{"formula": "ordered GaP0.375As0.625", "sg": "P2", "case": "-2.25% uniaxial strain along [100], other dimensions held", "xc": "r²SCAN", "electron effective mass m* [m_e]": 0.17}